compound  case  method  remark  result
OH⁻/N(CH<sub>3</sub>)<sub>4</sub>⁺-driven aqueous cleavage of the Si-O bond in the SiO_xN_y model cluster Si(NH<sub>2</sub>)<sub>2</sub>(OH)-OSiH<sub>3</sub>  associative mechanism, 3 additional explicit waters, preformed etchant complex at 1 mol/L  LC-ωPBE-D3(BJ)/SMD//B3LYP-D4  this method missed its lab check  Gibbs free energy of the reactant complex relative to the separated reactants at 25 °C -1.3 kJ/mol; G(TS1) − G(separated reactants) for Si–O formation at 25 °C 48.6 kJ/mol; ΔG of the adduct intermediate with respect to the separate reactants at 25 °C 15.8 kJ/mol; relative free energy of TS2 at 25 °C (Si-O cleavage, separated reactants taken as zero) 41.4 kJ/mol; Gibbs energy ΔG of the post-reactive complex relative to the reactants at infinite separation (25 °C) -2.6 kJ/mol
SiH<sub>2</sub>(GeH<sub>3</sub>)-GeH<sub>3</sub> + HO<sub>2</sub>⁻ reaction in aqueous solution (Si–Ge bond oxidation, SiGe cluster model)  2 more waters included explicitly, 1 mol dm⁻³ etchant, oxidation proceeds stepwise  r²SCAN-D4/SMD//B3LYP-D4  this method missed its lab check  Gibbs free energy of the reactant complex relative to the separated reactants at 25 °C 31.2 kJ/mol; G(TS1) − G(separated reactants) for Si–O formation at 25 °C 32.6 kJ/mol; ΔG of the adduct intermediate with respect to the separate reactants at 25 °C 14.5 kJ/mol; ΔG(TS2) vs. separated reactants (Ge–O forming, Si–Ge and O–O breaking, H transfer, 25 °C) 21.4 kJ/mol; Gibbs energy ΔG of the post-reactive complex relative to the reactants at infinite separation (25 °C) -400.7 kJ/mol
rupture of the Si–Si bond in Si(SiH<sub>3</sub>)<sub>2</sub>F-SiH<sub>3</sub> (a cluster representing silicon) by hydrolysis in aqueous medium with H<sub>3</sub>PO<sub>4</sub> as promoter  microsolvated by 3 extra waters, 1 mol/L etchant, associative route  ωB97M-V/SMD//B3LYP-D4  this method missed its lab check  Gibbs free energy of the reactant complex relative to the separated reactants at 25 °C 10.7 kJ/mol; ΔG‡(TS1) relative to separated reactants (Si–O formation + 2 H transfers, 25 °C) 87.3 kJ/mol; Gibbs free energy of the first intermediate (adduct) relative to the separated reactants at 25 °C 66.9 kJ/mol; Gibbs free energy ΔG at 25 °C of the second transition state, in which the Si–Si bond breaks, referenced to infinitely separated reactants 112.3 kJ/mol; Gibbs free energy of the second intermediate (bond cleaved, new group on the central atom) relative to the separated reactants at 25 °C 108.5 kJ/mol; G(TS3, 2 H transfers) − ΣG(isolated reactants) at 25 °C 108.6 kJ/mol
cleavage of the Zr–O bond by aqueous HF<sub>2</sub>⁻ in the Zr(OH)<sub>3</sub>-OZr(OH)<sub>3</sub> cluster model of ZrO<sub>2</sub>  plus 3 explicit H2O, etchant conc. 1 M, route beginning with attachment of the incoming group to the metal  LC-ωPBE-D3(BJ)/SMD//B3LYP-D4  this method missed its lab check; includes the metal's uptake of water; the metal may hold too few waters; forms with a further bridge, which can be much lower, were left out  Gibbs free energy of the reactant complex relative to the separated reactants at 25 °C -52.4 kJ/mol; G(TS1) − G(separated reactants) for Zr–F formation at 25 °C -37.9 kJ/mol; relative Gibbs energy of intermediate 1 (bond intact, new group other than H2O on the metal center, 25 °C, separated reactants = 0) -108.9 kJ/mol; ΔG<sub>TS2</sub> relative to the free reactants (Zr-F bond forming, T = 25 °C) -75.4 kJ/mol; Gibbs energy of the 2nd intermediate with respect to the infinitely separated reactants at 25 °C (bond retained, new group other than water coordinated to the metal) -147.6 kJ/mol; Gibbs energy of the third transition state relative to the separated reactants (Zr-O forms and Zr-O breaks, 25 °C) -97.1 kJ/mol
attack of OH⁻, accompanied by N(CH<sub>3</sub>)<sub>4</sub>⁺, that cleaves the Si–Ge bond of Si(GeH<sub>3</sub>)<sub>2</sub>(OH)-GeH<sub>3</sub> (a molecular model of SiGe) in water  associative mechanism, 3 additional explicit waters, preformed etchant complex at 1 mol/L  PBE0-D3(BJ)/SMD//B3LYP-D4  this method missed its lab check  Gibbs free energy of the reactant complex relative to the separated reactants at 25 °C -23.2 kJ/mol; G(TS1) − G(separated reactants) for Si–O formation at 25 °C 38.7 kJ/mol; Gibbs free energy of the first intermediate (adduct) relative to the separated reactants at 25 °C 7.4 kJ/mol; Gibbs free energy of the second intermediate (bond cleaved, new group on the central atom) relative to the separated reactants at 25 °C -22.2 kJ/mol; Gibbs energy ΔG of transition state 3 (hydrogen transfer step) with respect to infinitely separated reactants at 25 °C -11.4 kJ/mol; Gibbs energy ΔG of the post-reactive complex relative to the reactants at infinite separation (25 °C) -72.2 kJ/mol
SiF<sub>3</sub>-C<sub>2</sub>H<sub>5</sub> cluster (modelling a low-k film, as deposited or after a plasma) undergoing Si-C bond cleavage by F⁻ in water  microsolvated by 3 extra waters, 1 mol/L etchant, associative route  ωB97M-V/C-PCM//B3LYP-D4  this method missed its lab check  Gibbs free energy of the reactant complex relative to the separated reactants at 25 °C 39.3 kJ/mol; Gibbs energy of the first transition state relative to the separated reactants (Si-F forms and Si-O forms, 25 °C) 93.6 kJ/mol; ΔG of the adduct intermediate with respect to the separate reactants at 25 °C 15.2 kJ/mol; free energy of the second transition state (Si–C bond breaking and hydrogen transfer) relative to the isolated reactants at 25 °C 117.1 kJ/mol; Gibbs energy ΔG of the post-reactive complex relative to the reactants at infinite separation (25 °C) -114.9 kJ/mol
the aqueous cleavage of the Si-Ge bond of Si(GeH3)(OH)2-GeH3 (a cluster model of SiGe) by water  2 further explicit waters, in pure water, associative path  ωB97M-V/SMD//B3LYP-D4  this method missed its lab check  Gibbs free energy of the reactant complex relative to the separated reactants at 25 °C 10.0 kJ/mol; G(TS1) − G(separated reactants) for Si–O formation at 25 °C 54.9 kJ/mol; Gibbs free energy of the first intermediate (adduct) relative to the separated reactants at 25 °C 52.7 kJ/mol; relative free energy of TS2 at 25 °C (Si-Ge cleavage, separated reactants taken as zero) 72.4 kJ/mol; Gibbs free energy of the second intermediate (bond cleaved, new group on the central atom) relative to the separated reactants at 25 °C 71.2 kJ/mol; Gibbs energy ΔG of transition state 3 (hydrogen transfer step) with respect to infinitely separated reactants at 25 °C 79.5 kJ/mol
the aqueous cleavage of the Ti-N bond of Ti(NH2)3-NHTi(NH2)3 (a cluster model of a nitrogen-rich nitride of Ti) by H3PO4  3 further explicit waters, etchant at 1 mol/L, a path on which the metal first binds the new group  LC-ωPBE-D3(BJ)/SMD//B3LYP-D4  this method missed its lab check; includes the metal's uptake of water; the metal may hold too few waters; forms with a further bridge, which can be much lower, were left out  Gibbs free energy of the reactant complex relative to the separated reactants at 25 °C -499.8 kJ/mol; G(TS1) − G(separated reactants) for Ti–O formation at 25 °C -492.5 kJ/mol; relative free energy of the pre-cleavage intermediate carrying a new non-aqua ligand on the metal (25 °C, sum of isolated reactants set to zero) -558.0 kJ/mol; ΔG of TS2 relative to the separated reactants (Ti–O formation and Ti–N cleavage, 25 °C) -499.9 kJ/mol
silicon nitride wet-etch step in which water, aided by H<sub>2</sub>SO<sub>4</sub>, cleaves the Si-N bond of the model cluster Si(NH<sub>2</sub>)<sub>2</sub>F-NHSiH<sub>3</sub> in aqueous solution  associative mechanism, 3 additional explicit waters, preformed etchant complex at 1 mol/L  LC-ωPBE-D3(BJ)/SMD//B3LYP-D4  this method missed its lab check  Gibbs free energy of the reactant complex relative to the separated reactants at 25 °C -7.8 kJ/mol; G(TS1) − G(separated reactants) for Si–O formation at 25 °C -0.7 kJ/mol
breaking of the Ga-As bond in a cluster model of GaAs, Ga(OH)<sub>2</sub>(H<sub>2</sub>O)-AsH<sub>2</sub>, on reaction with HF in the aqueous phase  plus 6 explicit H2O, etchant conc. 1 M, route beginning with attachment of the incoming group to the metal  r²SCAN-D4/SMD//B3LYP-D4  this method missed its lab check; includes the metal's uptake of water; the metal may hold too few waters  Gibbs free energy of the reactant complex relative to the separated reactants at 25 °C -29.6 kJ/mol; G(TS1) − G(separated reactants) for Ga–F formation at 25 °C 1.7 kJ/mol; relative Gibbs energy of intermediate 1 (bond intact, new group other than H2O on the metal center, 25 °C, separated reactants = 0) -36.4 kJ/mol; Gibbs free energy of TS2 (2 H transfers) relative to the separated reactants at 25 °C 29.3 kJ/mol; Gibbs energy of the 2nd intermediate with respect to the infinitely separated reactants at 25 °C (bond retained, new group other than water coordinated to the metal) -6.9 kJ/mol; Gibbs energy ΔG of the post-reactive complex relative to the reactants at infinite separation (25 °C) -28.8 kJ/mol
H<sub>2</sub>O<sub>2</sub> cleavage of the Ga-N bond in Ga(OH)<sub>2</sub>(H<sub>2</sub>O)-NHGa(OH)<sub>2</sub>(H<sub>2</sub>O), a cluster model of GaN, in aqueous solution, with the O-O bond of H<sub>2</sub>O<sub>2</sub> left intact  plus 3 explicit H2O, etchant conc. 1 M, route beginning with attachment of the incoming group to the metal  ωB97M-V/C-PCM//B3LYP-D4  this method missed its lab check; includes the metal's uptake of water; the metal may hold too few waters; forms with a further bridge, which can be much lower, were left out  Gibbs free energy of the reactant complex relative to the separated reactants at 25 °C -19.9 kJ/mol; relative free energy of the pre-cleavage intermediate carrying a new non-aqua ligand on the metal (25 °C, sum of isolated reactants set to zero) -8.8 kJ/mol; Gibbs energy ΔG of the post-reactive complex relative to the reactants at infinite separation (25 °C) -20.5 kJ/mol
aqueous oxidation of the Ge-Ge bond of Ge(OGeH3)2(GeH3)-GeH3 (a cluster model of germanium under its native oxide) by H2O2  3 more waters included explicitly, 1 mol dm⁻³ etchant, oxidation proceeds stepwise  ωB97M-V/C-PCM//B3LYP-D4  this method missed its lab check  Gibbs free energy of the reactant complex relative to the separated reactants at 25 °C 32.9 kJ/mol; ΔG of the adduct intermediate with respect to the separate reactants at 25 °C 92.9 kJ/mol; Gibbs free energy of TS2 (Ge–O bond formation, Ge–Ge and O–O bond cleavage) relative to the separated reactants at 25 °C 127.9 kJ/mol; Gibbs energy ΔG of the post-reactive complex relative to the reactants at infinite separation (25 °C) -351.8 kJ/mol
the aqueous oxidation of the Si-Ge bond of SiH(OH)2-GeH3 (a cluster model of SiGe) by H2O2 with HF  3 further explicit waters, etchant at 1 mol/L, its parts already together, multistep oxidation  LC-ωPBE-D3(BJ)/SMD//B3LYP-D4  this method missed its lab check  Gibbs free energy of the reactant complex relative to the separated reactants at 25 °C 11.8 kJ/mol; Gibbs free energy of the first transition state (Si-O bond formation and H transfer) relative to the separated reactants at 25 °C 61.2 kJ/mol; Gibbs free energy of the first intermediate (adduct) relative to the separated reactants at 25 °C 60.3 kJ/mol; ΔG(separated reactants → TS2) at 25 °C (H transfer) 67.7 kJ/mol; second-intermediate free energy referenced to the free reactants (adduct, 25 °C) 48.7 kJ/mol; TS3 Gibbs energy relative to the separated reactants at 25 °C (Ge-O formation, Si-Ge rupture, O-O rupture, H transfer) 102.2 kJ/mol
H<sub>2</sub>O<sub>2</sub>-mediated cleavage of the Mo–N bond in aqueous solution (O–O bond preserved, oxidised molybdenum nitride surface modelled as a MoO<sub>2</sub>(OH)-NHMoO<sub>2</sub>OH cluster)  plus 3 explicit H2O, etchant conc. 1 M, route beginning with attachment of the incoming group to the metal  ωB97M-V/C-PCM//B3LYP-D4  this method missed its lab check; includes the metal's uptake of water; the metal may hold too few waters; forms with a further bridge, which can be much lower, were left out  Gibbs free energy of the reactant complex relative to the separated reactants at 25 °C -11.7 kJ/mol; G(TS1) − G(separated reactants) for Mo–O formation at 25 °C -15.6 kJ/mol; relative Gibbs energy of intermediate 1 (bond intact, new group other than H2O on the metal center, 25 °C, separated reactants = 0) -26.2 kJ/mol; ΔG(separated reactants → TS2) at 25 °C (H transfer) -3.5 kJ/mol; Gibbs energy of the 2nd intermediate with respect to the infinitely separated reactants at 25 °C (bond retained, new group other than water coordinated to the metal) -22.4 kJ/mol; Gibbs free energy change from the isolated reactants to transition state 3 (molybdenum–nitrogen bond scission) at 25 °C 8.6 kJ/mol
Si–N bond cleavage by aqueous OH⁻ in the silicon nitride cluster model Si(NH<sub>2</sub>)<sub>3</sub>-NH<sub>2</sub>  microsolvated by 4 extra waters, 1 mol/L etchant, associative route  LC-ωPBE-D3(BJ)/SMD//B3LYP-D4  this method missed its lab check  Gibbs free energy of the reactant complex relative to the separated reactants at 25 °C 26.0 kJ/mol; G(TS1) − G(separated reactants) for Si–O formation at 25 °C 64.8 kJ/mol; Gibbs free energy of the first intermediate (adduct) relative to the separated reactants at 25 °C 42.0 kJ/mol; second-intermediate free energy referenced to the free reactants (adduct, 25 °C) 11.8 kJ/mol; Gibbs free energy change from the isolated reactants to transition state 3 (silicon–nitrogen bond scission) at 25 °C 17.3 kJ/mol; Gibbs energy ΔG of the post-reactive complex relative to the reactants at infinite separation (25 °C) -43.7 kJ/mol
breaking of the Si-Ge bond in a cluster model of SiGe, SiH<sub>2</sub>(GeH<sub>3</sub>)-GeH<sub>3</sub>, on reaction with HF in the aqueous phase  microsolvated by 4 extra waters, 1 mol/L etchant, associative route  r²SCAN-D4/SMD//B3LYP-D4  this method missed its lab check  Gibbs free energy of the reactant complex relative to the separated reactants at 25 °C 27.1 kJ/mol; ΔG‡(TS1) relative to separated reactants (Si–F formation + 2 H transfers, 25 °C) 67.9 kJ/mol; Gibbs free energy of the first intermediate (adduct) relative to the separated reactants at 25 °C 64.9 kJ/mol; Gibbs energy ΔG of the post-reactive complex relative to the reactants at infinite separation (25 °C) -25.9 kJ/mol
aqueous cleavage of the Si-C bond of Si(OH)F<sub>2</sub>-CH<sub>2</sub>SiH<sub>3</sub> (a cluster model of SiC or SiCO) by two HF molecules  associative mechanism, 3 additional explicit waters, preformed etchant complex at 1 mol/L  ωB97M-V/C-PCM//B3LYP-D4  this method missed its lab check  Gibbs free energy of the reactant complex relative to the separated reactants at 25 °C 36.4 kJ/mol; ΔG‡(TS1) relative to separated reactants (Si–F formation + 4 H transfers, 25 °C) 52.6 kJ/mol; Gibbs free energy of the first intermediate (adduct) relative to the separated reactants at 25 °C 28.0 kJ/mol; free energy of the second transition state (Si–F bond formation and hydrogen transfer) with respect to the isolated reactants at 25 °C 57.9 kJ/mol; second-intermediate free energy referenced to the free reactants (adduct, 25 °C) 49.4 kJ/mol; Gibbs energy of the third transition state relative to the separated reactants (Si-C breaks and 3 H transfers, 25 °C) 142.8 kJ/mol
aqueous H<sub>3</sub>PO<sub>4</sub> scission of the Si-O bond of SiF<sub>2</sub>-O within the cyclic cluster SiF<sub>2</sub>O(SiH<sub>2</sub>O)<sub>3</sub>, a SiO<sub>2</sub> model  microsolvated by 3 extra waters, 1 mol/L etchant, associative route  ωB97M-V/C-PCM//B3LYP-D4  this method missed its lab check  Gibbs free energy of the reactant complex relative to the separated reactants at 25 °C 19.3 kJ/mol; G(TS1) − G(separated reactants) for Si–O formation at 25 °C 25.3 kJ/mol; Gibbs free energy of the first intermediate (adduct) relative to the separated reactants at 25 °C 24.3 kJ/mol; second-intermediate free energy referenced to the free reactants (adduct, 25 °C) 57.2 kJ/mol; Gibbs free energy change from the isolated reactants to transition state 3 (silicon–oxygen bond scission) at 25 °C 63.2 kJ/mol; Gibbs energy ΔG of the post-reactive complex relative to the reactants at infinite separation (25 °C) 44.5 kJ/mol
Ge-H cleavage, GeH(SiH<sub>3</sub>)<sub>2</sub>-H cluster for SiGe, HF<sub>2</sub>⁻ with NH<sub>4</sub>⁺, aqueous  3 additional explicit water molecules, 1 M preassociated etchant, direct pathway without adduct formation  LC-ωPBE-D3(BJ)/SMD//B3LYP-D4  this method missed its lab check  Gibbs free energy of the reactant complex relative to the separated reactants at 25 °C 24.6 kJ/mol; Gibbs free energy of activation for Ge–F bond formation, Ge–H bond cleavage and H transfer at 25 °C relative to the separated reactants 138.7 kJ/mol; Gibbs energy ΔG of the post-reactive complex relative to the reactants at infinite separation (25 °C) 27.1 kJ/mol
breaking of the Si-Ge bond in a cluster model of SiGe, SiH<sub>3</sub>-GeH<sub>3</sub>, by HF with H<sub>3</sub>O⁺ participation in the aqueous phase  3 additional explicit water molecules, 1 M preassociated etchant, direct pathway without adduct formation  ωB97M-V/C-PCM//B3LYP-D4  this method missed its lab check  Gibbs free energy of the reactant complex relative to the separated reactants at 25 °C 44.3 kJ/mol; free energy of activation for Si–F bond formation with Si–Ge bond cleavage and 3 hydrogen transfers at 25 °C, measured from the isolated reactants 142.0 kJ/mol; Gibbs energy ΔG of the post-reactive complex relative to the reactants at infinite separation (25 °C) -49.0 kJ/mol
aqueous cleavage of the Si-O bond of Si(CH=CH2)(CH3)2-OSiH3 (a cluster model of a silylated oxide or low-k film) by water  in neat water with 3 additional explicit waters, direct route without adduct formation  PBE0-D3(BJ)/SMD//B3LYP-D4  this method missed its lab check  Gibbs free energy of the reactant complex relative to the separated reactants at 25 °C 18.3 kJ/mol; relative free energy of the TS (Si-O formation, Si-O cleavage and 4 H transfers, separated reactants = 0, 25 °C) 134.8 kJ/mol; Gibbs energy ΔG of the post-reactive complex relative to the reactants at infinite separation (25 °C) 25.4 kJ/mol
breaking of the Sc-N bond in a cluster model of ScN, Sc(OH)F(H<sub>2</sub>O)-NHSc(OH)<sub>2</sub>(H<sub>2</sub>O), by HF with H<sub>3</sub>O⁺ participation in the aqueous phase  3 additional explicit water molecules, 1 M preassociated etchant, incoming ligand binds to the metal first  ωB97M-V/C-PCM//B3LYP-D4  this method missed its lab check; includes the metal's uptake of water; the metal may hold too few waters; forms with a further bridge, which can be much lower, were left out  Gibbs free energy of the reactant complex relative to the separated reactants at 25 °C -207.4 kJ/mol; G(TS1) − G(separated reactants) for Sc–F formation at 25 °C -169.0 kJ/mol; relative free energy of the pre-cleavage intermediate carrying a new non-aqua ligand on the metal (25 °C, sum of isolated reactants set to zero) -243.4 kJ/mol; ΔG<sub>TS2</sub> (Sc-N breaking + H transfer, T = 25 °C, relative to the free reactants) -177.5 kJ/mol; Gibbs energy ΔG of the post-reactive complex relative to the reactants at infinite separation (25 °C) -296.2 kJ/mol
Si-F hydrolysis of Si(SiH<sub>3</sub>)<sub>3</sub>-F by H2O (halogen-etched Si cluster model, aqueous)  cluster-continuum, 1 added explicit waters, pure H2O, direct pathway without adduct intermediate  ωB97M-V/C-PCM//B3LYP-D4  this method missed its lab check  Gibbs free energy of the reactant complex relative to the separated reactants at 25 °C 15.2 kJ/mol; free energy of activation for Si–O bond formation with Si–F bond cleavage and 2 hydrogen transfers at 25 °C, measured from the isolated reactants 104.0 kJ/mol; Gibbs energy ΔG of the post-reactive complex relative to the reactants at infinite separation (25 °C) 29.0 kJ/mol
the aqueous oxidation of the Ge-Si bond of Ge(OH)-Si at a corner of a ten-atom cage cut from silicon and capped with H, as on a (111) face, with Si elsewhere (a cluster model of SiGe) by HO2⁻  3 further explicit waters, etchant at 1 mol/L, multistep oxidation  LC-ωPBE-D3(BJ)/SMD//B3LYP-D4  this method missed its lab check  Gibbs free energy of the reactant complex relative to the separated reactants at 25 °C 6.4 kJ/mol; G(TS1) − G(separated reactants) for Si–O formation at 25 °C 32.3 kJ/mol; ΔG(INT) vs. separated reactants (bond intact, 25 °C) 9.0 kJ/mol; Gibbs energy of the second transition state relative to the separated reactants (Ge-O forms, Ge-Si breaks and O-O breaks, 25 °C) 62.1 kJ/mol; Gibbs energy ΔG of the post-reactive complex relative to the reactants at infinite separation (25 °C) -408.2 kJ/mol
cleavage of the Si–O bond by aqueous OH⁻ in the Si(OH)<sub>2</sub>F-OSiH<sub>3</sub> cluster model of SiO<sub>2</sub>  microsolvated by 4 extra waters, 1 mol/L etchant, associative route  DLPNO-CCSD(T)/CBS//B3LYP-D4 plus ωB97M-V/SMD solvation  this method missed its lab check  Gibbs free energy of the reactant complex relative to the separated reactants at 25 °C -32.2 kJ/mol; ΔG‡(TS1) relative to separated reactants (Si–O formation + 2 H transfers, 25 °C) 33.6 kJ/mol; ΔG of the adduct intermediate with respect to the separate reactants at 25 °C -22.6 kJ/mol; relative free energy of TS2 at 25 °C (Si-O cleavage, separated reactants taken as zero) 14.2 kJ/mol; Gibbs energy ΔG of the post-reactive complex relative to the reactants at infinite separation (25 °C) -20.3 kJ/mol
the aqueous oxidation of the Si-Si bond of SiF3-Si(GeH3)3 (a cluster model of SiGe) by HO2⁻  3 further explicit waters, etchant at 1 mol/L, multistep oxidation  LC-ωPBE-D3(BJ)/SMD//B3LYP-D4  this method missed its lab check  Gibbs free energy of the reactant complex relative to the separated reactants at 25 °C 20.8 kJ/mol; ΔG of the adduct intermediate with respect to the separate reactants at 25 °C -49.5 kJ/mol; G<sub>rel</sub> of TS2 (Si–O formation + Si–Si scission + O–O scission + H transfer, 25 °C, zero at isolated reactants) 7.8 kJ/mol; Gibbs energy ΔG of the post-reactive complex relative to the reactants at infinite separation (25 °C) -568.1 kJ/mol
breaking of the Ti-O bond in a cluster model of TiO<sub>2</sub>, Ti(OH)<sub>3</sub>-OTi(OH)<sub>3</sub>, on reaction with H<sub>3</sub>PO<sub>4</sub> in the aqueous phase  plus 4 explicit H2O, etchant conc. 1 M, route beginning with attachment of the incoming group to the metal  ωB97M-V/SMD//B3LYP-D4  this method missed its lab check; includes the metal's uptake of water; the metal may hold too few waters; forms with a further bridge, which can be much lower, were left out  Gibbs free energy of the reactant complex relative to the separated reactants at 25 °C -32.8 kJ/mol; G(TS1) − G(separated reactants) for Ti–O formation at 25 °C -21.4 kJ/mol; relative free energy of the pre-cleavage intermediate carrying a new non-aqua ligand on the metal (25 °C, sum of isolated reactants set to zero) -45.5 kJ/mol; relative free energy of TS2 at 25 °C (Ti-O cleavage, separated reactants taken as zero) 0.9 kJ/mol; Gibbs energy ΔG of the post-reactive complex relative to the reactants at infinite separation (25 °C) -11.0 kJ/mol
the aqueous cleavage of the Si-N bond of SiCl(OH)2-NHSiH3 (a cluster model of nitride with leftover Cl) by water (helped by NH3)  3 further explicit waters, etchant at 1 mol/L, associative path  ωB97M-V/SMD//B3LYP-D4  this method missed its lab check  Gibbs free energy of the reactant complex relative to the separated reactants at 25 °C 13.2 kJ/mol; ΔG‡(TS1) relative to separated reactants (Si–O formation + 2 H transfers, 25 °C) 44.7 kJ/mol; Gibbs free energy of the first intermediate (adduct) relative to the separated reactants at 25 °C 2.4 kJ/mol; ΔG(separated reactants → TS2) at 25 °C (H transfer) 65.0 kJ/mol; second-intermediate free energy referenced to the free reactants (adduct, 25 °C) -6.5 kJ/mol; TS3 free energy vs. free reactants (H transfer with Si-N bond rupture, 25 °C) 13.7 kJ/mol
silicon nitride wet-etch step in which aqueous H<sub>3</sub>O⁺ breaks the Si-N bond of the model cluster Si(OH)<sub>3</sub>-NHSiH<sub>3</sub> by acid hydrolysis  microsolvated by 2 extra waters, 1 mol/L etchant, associative route  ωB97M-V/C-PCM//B3LYP-D4  this method missed its lab check  Gibbs free energy of the reactant complex relative to the separated reactants at 25 °C 5.8 kJ/mol; G(TS1) − G(separated reactants) for Si–O formation at 25 °C 11.2 kJ/mol; ΔG of the adduct intermediate with respect to the separate reactants at 25 °C -2.6 kJ/mol; ΔG<sub>TS2</sub> (Si-N breaking + H transfer, T = 25 °C, relative to the free reactants) 34.7 kJ/mol; Gibbs energy ΔG of the post-reactive complex relative to the reactants at infinite separation (25 °C) -55.9 kJ/mol
the aqueous cleavage of the Si-C bond of Si(OSiH3)(OH)2-CH3 (a cluster model of a low-k organosilicate) by OH⁻ with N(CH3)4⁺  3 further explicit waters, etchant at 1 mol/L, its parts already together, associative path  ωB97M-V/SMD//B3LYP-D4  this method missed its lab check  Gibbs free energy of the reactant complex relative to the separated reactants at 25 °C -12.4 kJ/mol; G(TS1) − G(separated reactants) for Si–O formation at 25 °C 39.5 kJ/mol; ΔG of the adduct intermediate with respect to the separate reactants at 25 °C 23.8 kJ/mol; free energy of the second transition state (Si–C bond breaking and hydrogen transfer) relative to the isolated reactants at 25 °C 118.8 kJ/mol; Gibbs energy ΔG of the post-reactive complex relative to the reactants at infinite separation (25 °C) -111.8 kJ/mol
aqueous oxidation of the Si-Si bond of SiH2(NH2)-SiH3 (a cluster model of silicon-rich nitride) by HO2⁻  3 more waters included explicitly, 1 mol dm⁻³ etchant, oxidation proceeds stepwise  PBE0-D3(BJ)/SMD//B3LYP-D4  this method missed its lab check  Gibbs free energy of the reactant complex relative to the separated reactants at 25 °C 12.4 kJ/mol; G(TS1) − G(separated reactants) for Si–O formation at 25 °C 30.8 kJ/mol; free energy of INT1 (bond still intact) relative to isolated reactants at 25 °C 20.7 kJ/mol; ΔG of TS2 relative to the separated reactants (Si–O formation and Si–O cleavage, 25 °C) 40.9 kJ/mol; second-intermediate free energy referenced to the free reactants (adduct, 25 °C) 9.0 kJ/mol; Gibbs energy of the third transition state relative to the separated reactants (Si-O forms, Si-Si breaks and O-O breaks, 25 °C) 28.4 kJ/mol
reaction in which HF<sub>2</sub>⁻ cleaves the Ti–N bond of Ti(OH)<sub>3</sub>-NH<sub>2</sub>, a model fragment of an oxidised titanium nitride surface, in an aqueous medium  plus 3 explicit H2O, etchant conc. 1 M, route beginning with attachment of the incoming group to the metal  ωB97M-V/SMD//B3LYP-D4  this method missed its lab check; includes the metal's uptake of water; the metal may hold too few waters  Gibbs free energy of the reactant complex relative to the separated reactants at 25 °C -10.9 kJ/mol; relative Gibbs energy of intermediate 1 (bond intact, new group other than H2O on the metal center, 25 °C, separated reactants = 0) -42.5 kJ/mol; ΔG<sub>TS2</sub> relative to the free reactants (Ti-F bond forming, T = 25 °C) -26.8 kJ/mol